Computed values

At the ωB97M-V//ωB97X-D3(BJ) level, the gas-phase formation of MoCl2F3 and HCl from MoCl3F2 and HF by protonolysis (remark: this method missed its lab check on activation energies; the saddle lies below the separated products) shows a ΔH‡ (298 K, doublet path, vs. separated reactants) of -11.1 kJ/mol.